Simulation summary

1. gas-phase reaction Al(CH2CHCH2)(N(CH3)2)2 → AlH(CH2CHCH2)(N(CH3)2) + CH3NCH2: r2SCAN-D4//PBE0-D3(BJ) (remark: not checked against measurements) Δ_rH(298 K) 168.0 kJ mol⁻¹
2. Sr-site-substituted SrTiO3 in the perovskite structure (4 Ba per 8 f.u.), one quasi-random cell, (001) film clamped to the lattice of SrVO3, space group P42mc, pseudocubic axes a ≤ b, single domain at 0 K and fixed strain: DFT-PBEsol (remark: the same calculation in r2SCAN+rVV10 missed its lab check; for one orientation of the dopants; the cell is polar, so this may be a frozen ferroelectric's response; omits the quantum motion that keeps real SrTiO3 non-polar) secant permittivity along the film normal between ±1 MV/cm 21.0, P_ind normal to the film (E = 1 MV/cm, stiffer sense) 1.73 μC/cm², out-of-plane energy storage density at 1 MV/cm (stiffer polarity) 0.86 J/cm³
3. single Sn atom on freestanding 1H-NbS2 monolayer with an S divacancy formed by removing the top and bottom S atoms of one column, at its adsorption site: rev-vdW-DF2 (remark: the same calculation in r2SCAN+rVV10 missed its lab check) perpendicular distance from the mid-plane of the sheet 2.70 Å
4. surface reaction BN_ads → B_ads + N_ads on the Si termination of IrSi(011) (cell parameters b < a < c): rev-vdW-DF2 B-N separation at the saddle point for the dissociating bond 2.12 Å, magnitude of the imaginary vibrational wavenumber at the saddle point, slab kept rigid 210 cm-1, net adsorbate charge at the transition state from Bader analysis -1.49 e, ZPE correction to the forward barrier -0.07 eV
5. Ta(HCl)(NH2) adsorbate on an ε-TaN(10-11) slab with N termination: r2SCAN+rVV10//rev-vdW-DF2 (remark: the same calculation in rev-vdW-DF2 missed its lab check; some starts fell apart, so it may be short-lived) ΔE_f [Ta(s), HCl(g), NH3(g), H2(g) reference] -1.22 eV
6. a-TiO2 (4.1 OH/nm²), reaction [C6H6N]* + Ru(tmm)(CO)3 → [C6H6N]Ru(tmm)(CO)2* + CO (Ru(tmm)(CO)3 = tricarbonyl(trimethylenemethane)ruthenium) at a full inhibitor layer of aniline (bound by aniline + OH* → C6H6N* + H2O; 2.7 per nm²), less one molecule per cell,, 1.46 nm² surface unit cell, gas-phase pressure of 10 Pa: transition-state theory on HSE06-D3(BJ)//r2SCAN+rVV10 (remark: not checked against measurements; from a constrained structure, not a true saddle; one patch of a glass that a learned potential made; with estimated vibrations) log k (base 10, k in s⁻¹) for the surface reaction from the adsorbed state at 250 °C -7.1
7. the gas-phase ion-pair formation e⁻ + SiMe(CF3) → Si(CF3)⁺ (rearranged) + CH3⁻ + e⁻: PBE0-D3(BJ)//ωB97X-D3(BJ) (remark: not checked against measurements) 0 K thermochemical limit for the reaction 10.05 eV
8. ferroelectric LiNbO3 (space group R3c), C on O's site: r2SCAN with HSE06 band edges (remark: the host's gap is unsure) ε(+4/-2) − E_v 3.38 eV, E_c − ε(+4/-2) 1.65 eV
9. reaction HI* → H* + I* on Mo/N-terminated β-Mo2N(001): harmonic transition-state theory on RPBE//rev-vdW-DF2 lg(k_fwd/s⁻¹) at 200 °C 10.8, lg(k_fwd/s⁻¹) at 300 °C 11.1, lg(k_fwd/s⁻¹) at 400 °C 11.4, log10 of the site-normalized backward rate constant in s⁻¹ at unit coverages, 300 °C -7.5, log10 of the reaction probability per gas-surface collision at 300 °C -2.5
10. hexagonal pentatitanium trisilicide, r²SCAN geometry: DFT-PBEsol mean Fermi velocity v_F 2.72 ×10⁵ m/s
11. reaction 9/2 Mo(s) + CH3CH2OH(g) → 2 Mo2C(s) + 1/2 MoO2(s) + 3 H2(g): RPBE//rev-vdW-DF2 (remark: not checked against measurements) ΔE_elec of reaction -0.39 eV, reaction Gibbs energy at 200 °C with all gaseous species at partial pressures of 1 bar -1.92 eV, reaction Gibbs energy at 300 °C with all gaseous species at partial pressures of 1 bar -2.10 eV, reaction Gibbs energy at 400 °C with all gaseous species at partial pressures of 1 bar -2.29 eV
12. aqueous-phase reaction of In(OH)2(OIn(OH)2(H2O))(H2O) with H2O2 to give In(OH)2(OOH)(H2O) and In(OH)3(H2O), un-ionized molecules at 1 M in pure water, without explicit solvation: DLPNO-CCSD(T)/CBS//B3LYP-D4 plus ωB97M-V/SMD solvation (remark: checked against only a few measurements) ΔG at 25 °C 43.4 kJ mol⁻¹